Computed values

* iron vanadium selenide (FeV2Se4) (space group C2/m, monoclinic): r2SCAN bare plasma frequency ωpl 0.82 eV, √⟨v_F²⟩ 1.78 ×10⁵ m/s, interconnect figure of merit ρλ 141 ×10⁻¹⁶ Ω m², ħω_p,min 0.59 eV, maximum Drude plasma frequency 1.13 eV, ρλ product along the best axis 78.0 ×10⁻¹⁶ Ω m²
* K2Mn(SO4)2·4H2O (space group P-1, triclinic): r²SCAN+U opposite-spin valence band edge below the VBM 1.07 eV, width of the fully spin-polarized energy window above the CBM 0.19 eV
* ytterbium germanide (Yb3Ge8) (space group P-1, triclinic): r2SCAN lightness (L*) 75, redness (a*) 1, CIELAB b* -2, C* (CIELAB color) 2
* CeCrTiO6 (space group P42nm): HSE06 theoretical bandgap 1.7 eV
* intermetallic La2NiIr4Sn3 (space group P-4m2, tetragonal): r2SCAN size of the spin moment per nickel atom with spin-orbit interaction included 0.57 μ_B
* (NH4)4HgBr6 (space group P4/mnc, tetragonal): r²SCAN + spin-orbit coupling spin-orbit-induced spin splitting in the valence band 0.00 meV, linear-in-k valence-band spin-splitting parameter 0.00 eV Å, spin splitting of the conduction band 0.00 meV, conduction-band spin-splitting coefficient α 0.00 eV Å
* intermetallic La2NiGa8 (space group P4/mmm, tetragonal): r2SCAN volume 20 Å^3/atom
* B19 MoRh (space group Pmma): r2SCAN g(EF) 0.74 per eV per atom
* yttrium nickel telluride (Y4NiTe) (space group Pnma, orthorhombic): r2SCAN Fermi-level DOS projected onto Y 4d orbitals (per eV per Y atom) 0.68, Fermi-level DOS projected onto Ni 3d orbitals (per eV per Ni atom) 0.27, Fermi-level DOS projected onto Te 5s orbitals (per eV per Te atom) 0.009, Fermi-level DOS projected onto Te 5p orbitals (per eV per Te atom) 0.041
* intermetallic Co2Be (space group I4/mmm, tetragonal): r2SCAN theoretical bandgap 0.0 eV
* C11H16N2O3 (space group P-1, triclinic): HSE06 theoretical bandgap 4.8 eV
* Heusler Ni2TiGa (space group Fm-3m): r2SCAN n(Ni 3d) per atom summed over filled states 8.8, Ni 3d-band center vs. EF (occupied states) -2.35 eV, n(Ti 3d) per atom summed over filled states 2.9, Ti 3d-band center vs. EF (occupied states) -2.60 eV, n(Ga 4s) per atom summed over filled states 1.2, Ga 4s-band center vs. EF (occupied states) -7.81 eV
* thallium vanadium sulfide (TlV2S4) (space group Imm2, orthorhombic): r2SCAN mh* along c 2.4 m0, hole mass along the b-axis 2.5 m0, hole effective mass along a 4.3 m0
* NdSmO2Cl2 (space group P4mm, tetragonal): r2SCAN (remark: 4f levels left out) E_above_hull 2 meV per atom, density 6.03 g/cm3
* copper cobalt tin sulfide (CuCoSnS4) (space group Imma, orthorhombic): r2SCAN elastic stiffness constant C11 171 GPa, elastic stiffness constant C12 45.0 GPa, elastic stiffness constant C13 68.5 GPa, elastic stiffness constant C22 169 GPa, elastic stiffness constant C23 71.0 GPa, elastic stiffness constant C33 154 GPa
* HfZrC2 (space group P4/mmm): r2SCAN g(EF) 0.12 per eV per atom
* B2 ScRh: r2SCAN unscreened free-carrier plasma energy ħω_p 4.57 eV, lowest-energy plasmon 10.94 eV, plasmonic figure of merit −ε′/ε″ at 633 nm 0.63, solar absorptance of an opaque sample 41 %, light transmittance τv of a 10 nm layer 46 %, ⟨ε2^inter⟩ (800–2500 nm) 42
* bismuth manganese chromium oxide (BiMnCr2O8) (space group Cmmm, orthorhombic): r²SCAN+U formation energy from the elements -1.7 eV atom⁻¹
* BaMn(PO4)F2 (space group P2_1/c, monoclinic): r²SCAN+U n(O 2p) per atom summed over filled states 5.1, O 2p-band center vs. VBM (occupied states) -3.17 eV, n(F 2p) per atom summed over filled states 5.7, F 2p-band center vs. VBM (occupied states) -4.02 eV
* lanthanum nickel zinc antimonide (La2Ni3ZnSb4) (space group P-4m2, tetragonal): r2SCAN volume 21 Å^3/atom
* AgMg2GaSe4 (space group I-42m): r²SCAN+rVV10 shifted to the HSE06 gap refractive index at 589 nm (E ⊥ c) 2.51, refractive index along the c axis at 589 nm 2.46
* intermetallic Zr5Co4Zn (space group P4/mmm, tetragonal): r2SCAN n(Zr 4d) per atom summed over filled states 3.3, Zr 4d-band center vs. EF (occupied states) -2.18 eV, n(Co 3d) per atom summed over filled states 7.7, Co 3d-band center vs. EF (occupied states) -2.42 eV, n(Zn 3d) per atom summed over filled states 9.9, Zn 3d-band center vs. EF (occupied states) -7.21 eV
* Rb2Ga2As2O7 (space group P-3m1): r2SCAN E_above_hull 0.0 meV per atom, crystal binding energy relative to isolated atoms 4.36 eV atom⁻¹, density 4.02 g/cm3
* yttrium rhodium germanide (YRh2Ge) (space group P6_3/mmc, hexagonal): r2SCAN g(EF) 0.31 per eV per atom